First-principles data

DFT-r2SCAN predicts that tetragonal Y2O3 (yttrium(III) oxide) (P4_2/nmc) has a density of 4.88 g/cm³, an energy above competing phases of 162 meV/atom and a cohesive energy of 7.06 eV/atom. When Y2O3 (cubic, Ia-3) is measured, the density is 5.03 g/cm³ (theoretical density) and the cohesive energy is 7.2726 eV per atom (0 K).

r²SCAN+U gives triclinic Cs16Li16Co7O28(CO4) (P1) (remark: the magnetic order is undecided) a magnetic moment of 0.07 μB/atom.

DFT-r2SCAN predicts that orthorhombic CaGdTl2 (Amm2) has a formation energy of -0.45 eV/atom.

DFT-PBEsol gives V2RuB2 (Pmmn) a volume of 9.8 Å³/atom.